Calculated properties

Calculations on the ligand transfer O* + MoF6 → O-MoF5* + F*, which hands F to a top Zn atom (originally bonded to 3 O) on clean wurtzite ZnO(10-10) surface (1.34 nm^2 surface supercell) with r2SCAN+rVV10 yield a F-Zn distance of the newly formed bond in the product of 2.07 Å and a Mo-O distance of the newly formed bond in the product of 1.80 Å.